## AuAsP2S7 (#5)
r²SCAN+rVV10 results
remark: doubtful: it includes the strain energy of another functional's geometry
heat of formation: -0.15 eV atom⁻¹

## Ni3Ag3Bi2 (#6)
PBE results
heat of formation: 0.18 eV atom⁻¹

## MoNiSi (#216)
r2SCAN results
remark: doubtful: it includes the strain energy of another functional's geometry
heat of formation: -0.03 eV atom⁻¹

## TiRe3S4Te4 (#160)
r²SCAN+SOC results
remark: doubtful: it includes the strain energy of another functional's geometry
heat of formation: -0.58 eV atom⁻¹